DFT results

Task: estimate the DFT-PBEsol result for SnSi₇C₅Ge₃ in Pm, no. 6 (+1.5% biaxial strain parallel to (010)).
Answer: cell parameter a 6.223 Å, cell length b 3.150 Å, length of lattice vector c 11.62 Å, calculated density 4.412 g/cc, average nearest-neighbor distance 2.021 Å and minimum first-shell distance around Ge 2.291 Å

Q: What does LAK give for SnVGe₂ in P4̄m2, no. 115 (using the SnSiGe₂ cell parameters)?
A: The total magnetic moment per atom is 0.25 μB/atom.

Q: What does DFT-PBEsol give for Ba2RuNbO6 in P4/mmm (+3% biaxial strain in the (110) plane, other dimensions held)?
A: The average nearest-neighbor distance is 2.188 Å, the minimum first-shell distance around O is 1.997 Å and the first-shell O bond distance (max.) is 2.129 Å.

Task: estimate the vdW-DF-cx result for Pd₂CdAl₃ in Fmm2, no. 42.
Answer: density of states within about 0.2 eV of the Fermi energy 0.402 states/eV per atom

Task: estimate the AM05 result for wurtzite beryllium sulfide.
Answer: electron band mass 0.42 m_e

Task: estimate the SevenNet-l3i5 (machine-learned potential) result for NbMoV₂O₈ in Pmmm, no. 47 (+0.8% biaxial strain parallel to (001)).
Answer: strain energy per atom 2.916 meV per atom and ⟨σ_∥⟩ (tension positive) 3.992 GPa

Q: What does PET-OMat-S (machine-learned potential) give for Co₇Ni in Pmm2, no. 25 (+0.75% biaxial strain parallel to (001))?
A: The volume is 10.9 Å^3/atom.

Task: estimate the rev-vdW-DF2 result for MoTeO6 in Pmn21 (+2% biaxial strain in the (010) plane).
Answer: volume 12.4 Å^3/atom

Task: estimate the BKS (force field) result for stishovite (SiO2) in P42/mnm (+6.75% shear strain between [001] and [110]).
Answer: strain energy per atom 29.95 meV per atom and τ 18.64 GPa

Task: estimate the DFT-PBEsol result for Sn₂ZnO₃ in C2/m, no. 12.
Answer: volume 16.0 Å^3/atom

Q: What does PBE+U give for KBeGdF₆ in P2₁/m, no. 11?
A: The cell parameter a is 6.481 Å, the cell length b is 5.960 Å, the length of lattice vector c is 7.240 Å and the lattice parameter β (conventional cell) is 112.9 deg.

Q: What does SCAN give for BC8 tin?
A: The computed band gap is 0.00 eV.
Experimentally, Sn (α (gray tin), Fd-3m) has a band gap of 0.0 eV (zero-gap).

Task: estimate the MACE-MPA-0 (machine-learned potential) result for HfZrO4 in I41md.
Answer: volume 13.0 Å^3/atom

Task: estimate the DFT (LDA) result for Ca₂AsF in R3̄m, no. 166 (at p = 10 GPa).
Answer: volume 17.3 Å^3/atom

Task: estimate the GFN1-xTB (tight binding) result for In₂AlP₃ in P3m1, no. 156.
Answer: arithmetic mean of the Voigt and Reuss shear moduli 26.45 GPa, Young's modulus (Voigt–Reuss–Hill average) 70.19 GPa, second-order elastic constant C11 105.4 GPa, second-order elastic constant C12 52.95 GPa, second-order elastic constant C13 43.55 GPa and second-order elastic constant C33 118.1 GPa

Task: estimate the DFT-PBEsol result for BaCaTi₂O₆ in Amm2, no. 38.
Answer: cell parameter a 3.840 Å, cell length b 7.667 Å, length of lattice vector c 8.488 Å, calculated density 4.906 g/cc and average nearest-neighbor distance 1.998 Å